{"compound": "TaTe4 (tantalum tetratelluride)", "space_group": "P4/mcc", "system": "-3.6% biaxial strain in the (001) plane", "method": "PET-MAD-S 1.6 (machine-learned potential)", "energy relative to the unstrained cell [meV/atom]": 21.98, "mean in-plane stress, positive in tension [GPa]": -3.583}
{"compound": "Cu2GaO4Sc", "space_group": "P-3m1", "method": "r²SCAN", "elastic constant C33 [GPa]": 450.4, "elastic constant C44 [GPa]": 25.76, "Poisson's ratio (Hill average)": 0.347, "longitudinal speed of sound in a polycrystal [km/s]": 6.553, "transverse speed of sound in a polycrystal [km/s]": 3.175, "elastic Debye temperature [K]": 466.5}
{"compound": "BaSrHf2O6", "space_group": "P4/mmm", "system": "on the lattice of BaSrTi2O6", "method": "r²SCAN", "calculated smallest direct gap [eV]": 4.519}
{"compound": "ordered Zr0.5Ti0.5O2", "space_group": "Pmmn", "method": "LDA", "remark": "doubtful", "hole mass (harmonic mean over directions) [m_e]": 1.032}
{"compound": "K2NbO6Ta", "space_group": "P4/mmm", "method": "PBEsol", "bulk modulus [GPa]": 197}
{"compound": "NiPtV", "space_group": "Imm2", "method": "r²SCAN", "remark": "doubtful: it includes the strain energy of another functional's geometry", "formation energy [eV/atom]": -0.5}
{"compound": "N2RuW", "space_group": "P3m1", "method": "PBE", "volume [Å³/atom]": 12}
{"compound": "Ge2HfO8Zr", "space_group": "I-4m2", "method": "r²SCAN", "remark": "doubtful: it includes the strain energy of another functional's geometry", "formation energy [eV/atom]": -2.8}